DFT results

Task: estimate the vdW-DF3-opt1 result for ZnCaSeTe in #160 (remark: without LO-TO splitting).
Answer: top zone-centre optical mode 248 cm-1

Task: estimate the GAM result for MnNi3S4 in P-43m (remark: without LO-TO splitting).
Answer: top zone-centre optical mode 431 cm-1

Task: estimate the GGA-PBEsol result for TlBaO6I in #149 (remark: without LO-TO splitting).
Answer: top zone-centre optical mode 669 cm-1

Q: What does SevenNet-0 (machine-learned potential) give for lithium orthoantimonate (Li3SbO4) in #139 (remark: without LO-TO splitting)?
A: The top zone-centre optical mode is 648 cm-1.

Task: estimate the HSE06+D3(BJ) result for RuSrAs in #129 (remark: without LO-TO splitting).
Answer: top zone-centre optical mode 287 cm-1

Task: estimate the PET-OMAD-S (machine-learned potential) result for Al2Se3S2 in #8 (remark: without LO-TO splitting).
Answer: top zone-centre optical mode 457 cm-1

Q: What does PET-OMat-S (machine-learned potential) give for BaHfSe3 in P63/mmc (remark: without LO-TO splitting)?
A: The top zone-centre optical mode is 225 cm-1.

Task: estimate the PET-OMat-S (machine-learned potential) result for Sc2N3 in #164 (remark: without LO-TO splitting).
Answer: top zone-centre optical mode 466 cm-1

Q: What does SevenNet-0 (machine-learned potential) give for HfZr5Se6 in P-62m (remark: without LO-TO splitting)?
A: The top zone-centre optical mode is 223 cm-1.

Q: What does PET-OMAD-S (machine-learned potential) give for Sn2Zn5S7 in R3m (remark: without LO-TO splitting)?
A: The top zone-centre optical mode is 348 cm-1.

Q: What does MACE-MPA-0 (machine-learned potential) give for SrBa2YTe4 in P2/m (remark: without LO-TO splitting)?
A: The top zone-centre optical mode is 126 cm-1.

Q: What does GGA-PBEsol give for AlBa2O3Br in #129 (remark: without LO-TO splitting)?
A: The top zone-centre optical mode is 688 cm-1.

Q: What does SOGGA give for rock-salt yttrium nitride (+1.6% (110) biaxial strain, out-of-plane dimension fixed) (remark: without LO-TO splitting)?
A: The top zone-centre optical mode is 186 cm-1.

Task: estimate the MACE-MPA-0 (machine-learned potential) result for NiCo4Fe5 in #123 (remark: without LO-TO splitting).
Answer: top zone-centre optical mode 259 cm-1

Task: estimate the SevenNet-0 (machine-learned potential) result for Al6N4PAs in #156 (remark: doubtful: it relaxed to a cell whose proportions differ from the given one's by over 8%; without LO-TO splitting).
Answer: top zone-centre optical mode 711 cm-1

Q: What does PET-OMAD-S (machine-learned potential) give for AlPt2SrGe in #129 (remark: without LO-TO splitting)?
A: The top zone-centre optical mode is 292 cm-1.

Task: estimate the GGA-PBEsol result for VTaGe in #74 (remark: without LO-TO splitting).
Answer: top zone-centre optical mode 420 cm-1

Task: estimate the WC result for Cd2Hg3Te5 in I-4m2 (remark: without LO-TO splitting).
Answer: top zone-centre optical mode 157 cm-1

Task: estimate the PET-MAD-S 1.6+D3(BJ) (machine-learned potential) result for NbAlF8 in #38 (remark: without LO-TO splitting).
Answer: top zone-centre optical mode 863 cm-1

Q: What does SevenNet-l3i5 (machine-learned potential) give for MgAs2 in #64 (remark: without LO-TO splitting)?
A: The top zone-centre optical mode is 262 cm-1.

Task: estimate the rVV10 result for C26H26S2 in #2 (remark: without LO-TO splitting).
Answer: top zone-centre optical mode 3114 cm-1

Q: What does r2SCAN meta-GGA give for AlLuSi2 in #164 (remark: without LO-TO splitting)?
A: The top zone-centre optical mode is 412 cm-1.

Q: What does PET-OMat-S (machine-learned potential) give for PtCu6Al in P-6m2 (remark: without LO-TO splitting)?
A: The top zone-centre optical mode is 257 cm-1.

Q: What does PET-OMat-S (machine-learned potential) give for TaRh6Ga in P4/mmm (remark: without LO-TO splitting)?
A: The top zone-centre optical mode is 222 cm-1.